| crystal | space group | system | functional | remark | result |
|---|---|---|---|---|---|
| PbS | - | nanosheet | PBE | - | mean nearest-neighbor separation 2.692 Å; geometric thickness (center to center of the outermost atoms) 2.812 Å; lattice constant a 4.246 Å; average of the 3 shortest interatomic distances from the Pb site 2.900 Å |
| ZnCd2MgTe4 | #8 | shear strain of +4.5% between the [100] and [010] directions | r2SCAN | - | mean nearest-neighbor separation 2.734 Å; shortest bond length from Zn to its first coordination sphere 2.655 Å; longest Zn bond length in the first coordination shell 2.714 Å |
| MoTaTe4 | - | nanosheet, biaxially strained in plane by +2% | PBE | - | mean nearest-neighbor separation 2.773 Å; geometric thickness (center to center of the outermost atoms) 3.675 Å; shortest bond length from Te to its first coordination sphere 2.764 Å; longest Te bond length in the first coordination shell 2.823 Å |
| Hg5CdTe6 | #157 | shear strain of +2.25% between the [1-100] and [0001] directions | PBEsol | - | mean nearest-neighbor separation 2.817 Å; shortest bond length from Hg to its first coordination sphere 2.817 Å; longest Hg bond length in the first coordination shell 2.828 Å |
| Ba4SbNbS8 | #12 | +1.2% [010] uniaxial strain | PBE | doubtful: the k-mesh, or the interpolation on it, may be too coarse | mean nearest-neighbor separation 2.682 Å; shortest bond length from Ba to its first coordination sphere 3.005 Å; longest Ba bond length in the first coordination shell 3.713 Å |
| CdSnSbBi | #160 | (0001) biaxial strain, ε∥ = +1.5%, ε⊥ = 0 | PBEsol | - | mean nearest-neighbor separation 2.847 Å; shortest bond length from Cd to its first coordination sphere 2.778 Å; longest Cd bond length in the first coordination shell 3.036 Å |
| ZnS | - | sheet | PBE | - | mean nearest-neighbor separation 2.245 Å; geometric thickness (center to center of the outermost atoms) 0.000 Å; lattice constant a 3.889 Å; average of the 3 shortest interatomic distances from the Zn site 2.245 Å |
| AlGaIn2O6 | #187 | (0001) biaxial strain, ε∥ = -2.25%, ε⊥ = 0 | PBEsol | - | mean nearest-neighbor separation 1.937 Å; shortest bond length from Al to its first coordination sphere 1.856 Å; longest Al bond length in the first coordination shell 1.864 Å |
| TaAlMn2O6 | #225 | in the Mg2AlTaO6 lattice | PBEsol | - | mean nearest-neighbor separation 2.018 Å; average of the 12 shortest interatomic distances from the Mn site 2.678 Å |
| ordered HfS1.5Se0.5 | #44 | in the Mo2S3Se lattice | r2SCAN+D3(BJ) | - | mean nearest-neighbor separation 2.456 Å; average of the 6 shortest interatomic distances from the Hf site 2.495 Å |
| VMoN2 | R-3m | on the lattice of ZrMoN2 | PBE | - | mean nearest-neighbor separation 2.216 Å; average of the 6 shortest interatomic distances from the V site 2.201 Å |
| LaTe3 | - | nanosheet, in the ThTe3 lattice | r2SCAN | - | mean nearest-neighbor separation 2.972 Å; geometric thickness (center to center of the outermost atoms) 7.475 Å; average of the 8 shortest interatomic distances from the La site 3.313 Å |
| HfTaSe2Te2 | - | sheet, on the lattice of HfVSe2Te2 | PBE | - | mean nearest-neighbor separation 2.690 Å; geometric thickness (center to center of the outermost atoms) 3.494 Å; average of the 6 shortest interatomic distances from the Ta site 2.719 Å |
| NiSi2 | #225 | shear strain of +1.5% between the [001] and [110] directions | PBE | - | mean nearest-neighbor separation 2.348 Å; shortest bond length from Si to its first coordination sphere 2.348 Å; longest Si bond length in the first coordination shell 2.366 Å |
| DyPbSrSbO6 | #216 | in the SrBaDySbO6 lattice | PBE | - | mean nearest-neighbor separation 2.226 Å; average of the 12 shortest interatomic distances from the Pb site 2.995 Å |
| GeBiSbTe4 | - | nanosheet, biaxially strained in plane by +2% | PBEsol | - | mean nearest-neighbor separation 2.990 Å; geometric thickness (center to center of the outermost atoms) 10.83 Å; shortest bond length from Ge to its first coordination sphere 2.835 Å; longest Ge bond length in the first coordination shell 2.835 Å |
| ZrSi2O6 | C222 | on the lattice of GeSi2O6 | PBEsol | - | mean nearest-neighbor separation 1.630 Å; average of the 4 shortest interatomic distances from the Zr site 1.930 Å |
| ordered Hf0.6Ti0.4N | #166 | uniaxial strain ∥ [0001]: +2%, transverse dimensions constant | PBEsol | - | mean nearest-neighbor separation 2.196 Å; shortest bond length from N to its first coordination sphere 2.169 Å; longest N bond length in the first coordination shell 2.254 Å |
| HfTe5 | - | nanosheet | PBEsol | - | mean nearest-neighbor separation 2.879 Å; geometric thickness (center to center of the outermost atoms) 5.108 Å; lattice constant a 3.952 Å; length of lattice vector b 13.65 Å; average of the 8 shortest interatomic distances from the Hf site 2.930 Å |
| ordered Sn0.5Ge0.5O2 | #65 | shear strain of +1.5% between the [100] and [001] directions | PBEsol | - | mean nearest-neighbor separation 1.928 Å; shortest bond length from O to its first coordination sphere 1.884 Å; longest O bond length in the first coordination shell 2.079 Å |
| NbC | #225 | in the HfC lattice | PBE | - | mean nearest-neighbor separation 2.324 Å; average of the 6 shortest interatomic distances from the Nb site 2.324 Å |
| Hf2TiWSi8 | C222 | +2.25% shear strain between [001] and [100] | PBE | - | mean nearest-neighbor separation 2.571 Å; shortest bond length from Ti to its first coordination sphere 2.625 Å; longest Ti bond length in the first coordination shell 2.885 Å |
| ReMoS3Se | #156 | (0001) biaxial strain, ε∥ = +3%, ε⊥ = 0 | PBE+D3(BJ) | - | mean nearest-neighbor separation 2.430 Å; shortest bond length from S to its first coordination sphere 2.373 Å; longest S bond length in the first coordination shell 2.423 Å |
| TiSnBa2O6 | #123 | (110) biaxial strain, ε∥ = +3%, ε⊥ = 0 | PBEsol | - | mean nearest-neighbor separation 2.206 Å; shortest bond length from Sn to its first coordination sphere 2.086 Å; longest Sn bond length in the first coordination shell 2.144 Å |
| PbCa3F8 | #123 | shear strain of +1.8% between the [110] and [001] directions | PBE | - | mean nearest-neighbor separation 2.407 Å; shortest bond length from F to its first coordination sphere 2.394 Å; longest F bond length in the first coordination shell 2.819 Å |
| BiOI | - | nanosheet, uniaxial Δa/a0 = +2%, with a the shortest lattice vector | LDA | - | mean nearest-neighbor separation 2.651 Å; geometric thickness (center to center of the outermost atoms) 6.006 Å; shortest bond length from I to its first coordination sphere 3.328 Å; longest I bond length in the first coordination shell 4.216 Å; in-plane lateral strain -0.689 % |
| Al4Ir3 | #12 | in the Ni3Al4 lattice | PBE | doubtful: a control may not isolate what it is meant to, or may not be quite as described | mean nearest-neighbor separation 2.432 Å; mean first-shell distance ⟨R⟩ for the Ir site 2.629 Å |
| ordered CdTe0.25S0.75 | #215 | uniaxial strain ∥ [111]: +2.4%, transverse dimensions constant | PBEsol | - | mean nearest-neighbor separation 2.593 Å; shortest bond length from S to its first coordination sphere 2.565 Å; longest S bond length in the first coordination shell 2.579 Å |
| PtFeMn | #156 | in the MnFeNi lattice | PBEsol | - | mean nearest-neighbor separation 2.306 Å; average of the 12 shortest interatomic distances from the Pt site 2.482 Å |
| ScGaAl2N4 | P-42m | +1.5% shear strain between [001] and [100] | PBEsol | - | mean nearest-neighbor separation 1.935 Å; shortest bond length from Sc to its first coordination sphere 2.048 Å; longest Sc bond length in the first coordination shell 2.056 Å |
| CoNiSi2 | Pmc21 | +3% biaxial strain in the (010) plane, other dimensions held | PBE | - | mean nearest-neighbor separation 2.315 Å; shortest bond length from Si to its first coordination sphere 2.300 Å; longest Si bond length in the first coordination shell 2.702 Å |
| Sc2GaAlS6 | R3 | +2% uniaxial strain along [0001], other dimensions held | PBEsol | - | mean nearest-neighbor separation 2.417 Å; shortest bond length from Ga to its first coordination sphere 2.387 Å; longest Ga bond length in the first coordination shell 2.669 Å |